Computed values

scalar-relativistic r2SCAN gives a pair of neutral Ca and Cs atoms in vacuum (for the lowest-energy unrestricted determinant found) an expectation value of the total spin-squared operator S² at r = 2 Å of 0.78, an expectation value of the total spin-squared operator S² at r = 2.2 Å of 0.82, an expectation value of the total spin-squared operator S² at r = 2.4 Å of 0.86, an expectation value of the total spin-squared operator S² at r = 2.6 Å of 0.89, an expectation value of the total spin-squared operator S² at r = 2.8 Å of 0.91 and an expectation value of the total spin-squared operator S² at r = 3 Å of 0.92.